{"formula": "Cu3SnO4", "sg": "I4mm", "xc": "MACE-MPA-0 (machine-learned potential)", "remark": "doubtful: it includes the strain energy of another functional's geometry", "mixing enthalpy with respect to P4/nmm SnO and P4/nmm CuO [meV per atom]": 18.05}